Within HSE06, In replacing As near the interface of HfO2 on In-terminated InAs(001) (1.1 Å into the InAs from interface 2, the lower cation-terminated (001) face of InAs against HfO2, at a site bonded to 4 In) (remark: one site in one model; its depth differs with its charge; this method missed its lab check) is found to have an isotropic In-115 hyperfine coupling of the atom with the most spin (charge state +1) of -73.6 MHz.